C-type Y2O3, nitrogen-on-oxygen substitution neighboring a missing oxygen atom, q = -1, point group C1
functional: RPBE at r2SCAN's lattice
mean distance from N to 3 Y neighbours (for the defect's N): 2.220 Å